Simulation summary

Within DFT-r2SCAN, a pyrite-type palladium diantimonide(100) slab is found to have a γ_surf of 0.61 J/m^2.

a Ni21B20(111) slab [C2/m] (nonmagnetic calculation) was studied in DFT-r2SCAN, where its γ_surf equals 1.62 J/m^2.

The (010) surface of NbMoO4 [Pbcn] was studied in DFT-r2SCAN, where its γ_surf equals 1.97 J/m^2.

Within DFT-r2SCAN, a Hf3TaWSi3N(10-12) slab [P6322] is found to have a γ_surf of 2.44 J/m^2.

Within DFT-r2SCAN, a Ti3GaAlC2(0001) slab [P3m1] is found to have a γ_surf of 1.01 J/m^2.

The (0001) surface of Na16Hg3Te8 [R-3m] was studied in DFT-r2SCAN, where its γ_surf equals 0.19 J/m^2.

an AgCr2F7(100) slab [C2/c] was studied in DFT-r2SCAN, where its γ_surf equals 0.46 J/m^2.

Within DFT-r2SCAN, the (111) surface of PdHf7O16 [Cc] (remark: may be polar) is found to have a γ_surf of 1.72 J/m^2.